First-principles data

rhombohedral aluminium carbide by r2SCAN → mean electron effective mass 0.35 electron masses
Sn2Si3Ge5 in I-4m2, uniaxially strained by -0.8% along [110] by PBEsol → calculated band gap 0.00 eV